PBE+D3(BJ) predicts that a sheet of Bi1 In1 Se3 (R3m) (2 layers) has a cleaving energy of 0.40 J m-2. PBE predicts that Al1 As1 Ga1 Sb1 (Cm) has a bulk modulus B of 54 GPa. PBEsol gives the (010) surface of Pt2Mo-type VNi2 (Immm) (7.0 Å film) a mean NN distance of 2.448 Å, a distance between the top and bottom atomic planes of the slab of 5.269 Å and a closest atom–atom distance of 2.423 Å. r²SCAN+D4 gives the (010) face of β-Ag2Te (4.4 Å film) a calculated minimum direct energy gap of 0.502 eV.